DFT results

| compound | space group | case | theory | remark | energy relative to the ferromagnetic start [meV per Mn atom] |
|---|---|---|---|---|---|
| MnPtS2 | R-3m | spins alternating (11-20) planes | r²SCAN | doubtful: it includes the strain energy of another functional's geometry | 152.9 |
| Mn4GaC2As | P-6m2 | no spin | AM05 | doubtful: it includes the strain energy of another functional's geometry | 105.5 |
| Sc2Mn2CSi2 | C2/m | no spin | rMS-RPBEl | doubtful: it includes the strain energy of another functional's geometry | 156.9 |
| ZnCdMnNbO6 | P1 | no spin | r²SCAN | - | 2219 |
| KLiMnO2 | C2/m | no spin | GGA-PBEsol | - | 1114 |
| MnPd8 | I4/mmm | spins alternating (001) planes | r²SCAN | doubtful | 46.02 |
| PbMn2F6 | P-31m | no spin | LDA | doubtful: it includes the strain energy of another functional's geometry | 1728 |
| Li5MnPt6 | Immm | spins alternating (110) planes | HSE | doubtful: it includes the strain energy of another functional's geometry | -0.55 |